Simulation summary

| Formula | Case | Functional | Remark | Result |
|---|---|---|---|---|
| non-crystalline Ta3N5 | reaction Ta-N + H2 → Ta-H + H-N of one molecule with one Ta-N bond, single representative site, r(Ta–N) = 2.15 Å, 6 N on the attacked Ta, 4 Ta on the leaving N, angles to the bond 77°/103°/163° | PBE0-D3(BJ) on r²SCAN+rVV10 geometries | a learned potential made the glass | computed gap of the cell at Γ (before the molecule comes) 3.08 eV; computed gap of the cell at Γ (with the molecule beside it, before it reacts) 3.04 eV |
| low-cristobalite SiO2 (101) facet terminated by single silanols at 4.9/nm² | C atom (in C3H9O4Si; bonded to 3 H and Si) of the adsorbed product of the step O-SiMe2(OMe)* + O3 → O-SiMe(OMe)(OOOMe)* (earlier: SiMe2(OMe)2 binds at O-H and loses OMe as MeOH), adsorbed at a surface density of 0.61 × 10¹⁴ per cm² | HSE06 ΔSCF on r²SCAN+rVV10 geometries | its lab check passed, but had no case like this; the product may have lower forms | core-level C 1s binding energy (from the vacuum level of the adsorbate-free surface, calibrated to one measured line) 290.35 eV |